Computed values

With r2SCAN, we obtain for Li at the Ge position in zinc-blende GeSi a local magnetic moment on the Li atom in charge state 0, within its PAW sphere of 0.01 Bohr magnetons.

With r2SCAN with HSE06 band edges, we obtain for Ag on Ti's site in rhombohedral BaTiO3 (R3m) a zero-phonon line energy E_ZPL for capture of a hole by the defect with charge -3 of 2.17 eV, a lattice relaxation energy for hole capture by the -3 charge state of 0.67 eV and a classical barrier ΔE_b for non-radiative hole capture in the -3 charge state of 0.84 eV.

Calculations on an O atom (bonded to 1 Ga and 3 Zn; 3.23 Å from the defect) at interstitial H (charge +1; as a hydroxyl; nearest metals Zn at 2.2 Å, Zn at 2.6 Å, Ga at 2.7 Å, Ga at 2.8 Å and In at 2.9 Å) in amorphous InGaZnO_x (In/Ga/Zn molar ratio 1/2/1) with LAK on r2SCAN geometries (remark: such values missed their lab check; a learned potential made the glass; the sign means little, as η is near 1) yield a nuclear quadrupole coupling constant C_Q of ¹⁷O of -1.64 MHz.

With HSE06 on r2SCAN geometries, we obtain for a Zn atom (bonded to 4 O; 3.84 Å from the defect) at an O vacancy holding two H (charge +2; as one H on metal and a hydroxyl; the missing O was bonded to 2 Ga and 2 Zn; nearest metals Zn at 1.5 Å, Ga at 1.9 Å, Zn at 2.2 Å, Ga at 2.3 Å and Ga at 3.3 Å) in amorphous InGaZnO_x (In/Ga/Zn molar ratio 1/3/2) (remark: such values missed their lab check; a learned potential made the glass; the sign means little, as η is near 1) a nuclear quadrupole coupling constant C_Q of ⁶⁷Zn of -31.1 MHz.

With LC-ωPBE-D3(BJ)/SMD//B3LYP-D4, we obtain for the aqueous-phase Si-O bond breaking of the silylated oxide or low-k film cluster model Si(CH2CH2CF3)(CH3)2-OSiH3 by HF (3 further explicit waters, etchant at 1 mol/L, associative path) (remark: this method missed its lab check) a Gibbs energy of activation at 25 °C taken as the largest increase from the reactants or any preceding minimum of 111.5 kJ mol⁻¹ and a log10 of the Eyring rate constant per bond (s⁻¹) at 25 °C and 1 M etchant of -6.7.

Calculations on the aqueous cleavage of the Si-N bond of Si(OH)3-NH2 (a cluster model of silicon nitride) by HF2⁻ (no further explicit waters, etchant at 1 mol/L, associative path) with ωB97M-V/C-PCM//B3LYP-D4 (remark: this method missed its lab check; with so few waters the separated reactants lie too high, so the etchant seems too reactive) yield a Gibbs free energy change from the separated reactants to the product complex at 25 °C of -24.3 kJ mol⁻¹.

Calculations on a 3-atom Mn cluster on monolayer MoTe2 (lowest form found, unreacted with the surface) with PBEsol (remark: the same calculation in r2SCAN+rVV10 missed its lab check; an atom lies within the surface; rests on an intact structure that is metastable against reacting with the surface) yield an E_b = (E_slab + n E_atom − E_cluster/slab)/n of 2.33 eV.

With HSE06 (partly with r2SCAN force constants) + T-matrix and Boltzmann transport, we obtain for Cr at the Al position in zinc-blende AlP (F-43m) (charge +1, 2 unpaired electrons, no free-carrier scattering, 1e20 defects/cm³) (remark: the same calculation in r2SCAN missed its lab check on dopants that give free carriers; leaves out scattering by the defect's spin or reorientation) a κ_lat at 300 K with the defects modeled as pure mass disorder of 79.6 W/mK.

Calculations on Ta at the Hf position in HfZrO4 (Pc) (polar orthorhombic phase, Hf and Zr in alternate (001) planes, charge -1, spin 1, about C1 symmetry, nucleus: O with 2 Zr at 2.03 to 2.17 Å and 1 Hf at 2.10 Å, 3.57 Å from the atom with the most spin) with HSE06 yield a ¹⁷O Fermi contact term of -5.41 MHz, an anisotropic ¹⁷O hyperfine coupling constant b (A∥ = a + 2b) of -1.06 MHz, a ¹⁷O quadrupolar coupling constant C_Q of 1.49 MHz, a η_Q of 0.59, a Voronoi spin population of the atom of 0.026 electrons and an integrated s spin density inside the atomic PAW sphere of 0.001 electrons.

With TASK on r2SCAN geometries, we obtain for Pmc21 MgZnO2 doped with 1.3×10^21 cm^-3 Ga on Mg sites (6.25% substitution) (ordered alloy, periodic array of neutral dopants, at the undoped r2SCAN lattice, no spin-orbit coupling) (remark: not checked against measurements) a ratio of free-electron concentration to dopant concentration of 1.

With r2SCAN on HSE06 geometries, we obtain for vanadium (V, which isn't a vacancy) on Si's site next to a vacancy of C in 4H-SiC (P63mc) (4H polytype, charge +1, spin 1, on the hexagonal site of C and the hexagonal site of Si, about C3v symmetry, nucleus: C with 4 Si at 1.88 to 1.89 Å, 3.83 Å from the atom with the most spin, mean of 3 alike) a Voronoi spin population of the atom of 0.001 electrons.

With r2SCAN, we obtain for an O atom (bonded to 2 In and 1 Zn; 3.58 Å from the defect) at interstitial H (charge -1; as H on metal; nearest metals Zn at 1.7 Å, Zn at 2.0 Å, In at 2.0 Å, In at 2.8 Å and Zn at 3.3 Å) in In-Zn-O in the amorphous phase (In:Zn at. ratio 1:2) (remark: not checked against measurements; a learned potential made the glass; it may ionize in a larger cell; usually not the lowest form at this charge; without the cell's charged background, about 0.2 eV higher per unit of positive charge; with the core hole its sign may differ) an initial-state O 1s core-level binding energy shift relative to the O average in the defect-free film of -1.14 eV and a defect-induced initial-state shift in the O 1s binding energy of the same atom of -0.08 eV.

With r2SCAN+rVV10 + harmonic transition-state theory on rescaled rev-vdW-DF2 geometries and vibrations, we obtain for outward B diffusion at Mo(111) (1.9 B atoms/nm², from its most stable site 2.15 to 4.3 Å deep to that up to 2.15 Å deep) (remark: not checked against measurements) a log₁₀ rate constant (s⁻¹) at 200 °C of -4.0, a log₁₀ rate constant (s⁻¹) at 300 °C of -1.0 and a log₁₀ rate constant (s⁻¹) at 400 °C of 1.1.

Calculations on the vapor-phase conversion of WCl6 to W((CH3)3CNH)Cl5 by protonolysis with (CH3)3CNH2 (byproduct HCl) with ωB97M-V//ωB97X-D3(BJ) yield an Eckart-barrier tunneling enhancement factor at the highest saddle point at 100 °C of 1, an Eckart-barrier tunneling enhancement factor at the highest saddle point at 200 °C of 1, an Eckart-barrier tunneling enhancement factor at the highest saddle point at 300 °C of 1 and an Eckart-barrier tunneling enhancement factor at the highest saddle point at 400 °C of 1.

With PBEsol, we obtain for the band of the bend of CH bonded to two C (the 5th highest in wavenumber of 8 such; one mode per cell) at the reacting site after the step O-H* + SiPh(OMe)3 → O-SiPh(OMe)2* + MeOH on α-cristobalite SiO2(101) with 4.9 single silanols per nm² (1.6 nm² cell) (remark: not checked against measurements; another conformer than in r2SCAN+rVV10; the product may have lower forms; rough, from few k-points) an infrared intensity per cell, sum of the two in-plane polarizations of 0.1 km/mol.

With r2SCAN, we obtain for GaAs (F-43m) with a substitutional zirconium concentration of 1.4×10²¹ cm⁻³ (6.25% of the gallium sublattice) (periodic array of neutral dopants, at the undoped r2SCAN lattice, no spin-orbit coupling) (remark: not checked against measurements) a band centre of the lowest spin-minority Zr d band within the conduction band, measured from the valence band maximum of 2.14 eV, an onset of the lowest minority-spin Zr d-derived states in the conduction band above the VBM of 1.63 eV, a top of the lowest minority-spin Zr d level in the conduction band above the valence band edge of 2.89 eV, an electron filling of the lowest spin-minority Zr d-derived level in the conduction band of 0.0 % and a localization on Zr of the lowest minority-spin Zr d level in the CB of 42 %.

With r2SCAN, we obtain for N at the As position paired with Mg at the Ga position in GaAs (charge -1) a Ga Bader charge averaged over 3 atoms located 2.5 Å from the center of the defect of 0.88 e, an As Bader charge averaged over 3 atoms located 3.3 Å from the center of the defect of -0.90 e, an As Bader charge averaged over 5 atoms located 4.0 Å from the center of the defect of -0.68 e, a Ga Bader charge averaged over 5 atoms located 4.3 Å from the center of the defect of 0.65 e and an As Bader charge averaged over 3 atoms located 4.7 Å from the center of the defect of -0.68 e.

With HSE06 at r2SCAN's lattice, we obtain for a native O interstitial paired with Si at the Ga position in beta-Ga2O3 (charge +1, at a 4-fold site of Ga and a 3-fold site of O, Cs symmetry, local vibrational mode: the 3rd highest of 5) (remark: its lab check passed, but had no case like this) a harmonic wavenumber of 946 cm-1.

Calculations on an O atom (bonded to 3 In; to 3 In and 1 Zn without the defect; 2.60 Å from the defect) at an O vacancy holding one H (charge -1; as H on metal; the missing O was bonded to 1 In and 2 Zn; nearest metals Zn at 1.8 Å, In at 2.4 Å, Zn at 2.4 Å, In at 3.4 Å and Zn at 3.7 Å) in In-Zn-O in the amorphous phase (In:Zn at. ratio 1:1) with r2SCAN (remark: such values missed their lab check; a learned potential made the glass; it may ionize in a larger cell; metals trap two of the electrons, and in HSE06 such forms are almost never as stable as charge +1) yield a nuclear quadrupole coupling constant C_Q of ¹⁷O of 5.66 MHz and an asymmetry parameter η of the electric field gradient tensor of 0.46.

Calculations on cleavage of the Ge–O bond in GeH3-OH by OH⁻ in aqueous solution (3 further explicit waters, etchant at 1 mol/L, associative path) with LC-ωPBE-D3(BJ)/SMD//B3LYP-D4 (remark: this method missed its lab check) yield a Gibbs energy of activation at 25 °C taken as the largest increase from the reactants or any preceding minimum of 43.4 kJ mol⁻¹ and a log10 of the Eyring rate constant per bond (s⁻¹) at 25 °C and 1 M etchant of 5.2.

With r2SCAN-D4//ωB97X-D3(BJ), we obtain for the gas-phase silylation Sc(Me-amd)Cp2 + Si2H6 → Sc(SiH3)Cp2 + SiH3N(C(CH3)(NCH3))(CH3) (Me-amd: N,N'-dimethylacetamidinate) (remark: not checked against measurements) a ΔH_rxn at 298 K of 139.4 kJ mol⁻¹.

Calculations on an O atom (bonded to 2 Ga and 1 Zn; 3.67 Å from the defect) at an O vacancy (charge +2; the missing O was bonded to 2 Ga and 1 Zn; nearest metals Zn at 2.0 Å, Ga at 2.2 Å, Ga at 2.9 Å, Zn at 3.3 Å and Ga at 3.5 Å) in Ga-Zn-O in the amorphous phase (Ga:Zn at. ratio 1:1) with HSE06 on r2SCAN geometries (remark: such values missed their lab check; a learned potential made the glass) yield a nuclear quadrupole coupling constant C_Q of ¹⁷O of -5.07 MHz.

Calculations on TaCp adsorbed on Si-terminated TaSi2(10-12) precovered with 11.8 Si per nm² (1.53 nm² cell) with RPBE//rev-vdW-DF2 (remark: the same calculation in rev-vdW-DF2 missed its lab check on clean surfaces) yield a formation energy referenced to solid Ta and gas-phase CH4 and H2 of 4.52 eV and a change in adsorption energy relative to the clean surface (positive = weaker binding) of -0.19 eV.

Calculations on polar orthorhombic HfO2 (space group 29) with cation-site La at 6.25% and compensating O vacancies on 1.56% of the O sublattice ((111) film at -1% biaxial strain, one quasi-random Hf30La2O63 cell, uniform polarization reversal with oxygen crossing the cation planes, through Pbcm) with PBEsol (remark: the same calculation in r2SCAN+rVV10 missed its lab check; real films switch at far lower fields) yield an E_c (intrinsic, max. path slope, forward) of 17.5 MV/cm and a backward intrinsic coercive field (maximum-slope estimate from the switching path) of 17.2 MV/cm.